When Ba2SrSb2 (P-3m1) is calculated with DFT-HSE06, the electron effective mass is 0.39 m_0.